compound, symmetry, case, method, substitutional energy [eV]
BaZn₅, Cmcm, "Ga incorporated on the Zn sublattice (Ga_Zn) (site 2 of 3), on 1 of 20 sublattice sites", PBEsol, -0.22